Simulation summary

Calculations on a surface Si atom (bonded to 3 Co and 2 Si, and to Cl of the adsorbate; level with the adsorbate-free surface's top heavy atom) beside reacted SiMeCl3 (split into CH3Cl2Si (on Co and Si) and Cl (on Co and Si)) on clean Si-Co-Si trilayer-terminated CoSi₂(111) (adsorbed at an areal density of 0.91/nm²) with r2SCAN+rVV10 (remark: other products may be lower) yield a minimum bond distance r_min(Si–Co) of 2.23 Å, a maximum bond distance r_max(Si–Co) of 2.28 Å, a minimum bond distance r_min(Si–Si) of 2.55 Å, a Si-Si bond length (max) of 2.57 Å and a Si–Cl(ads) bond length of 2.37 Å.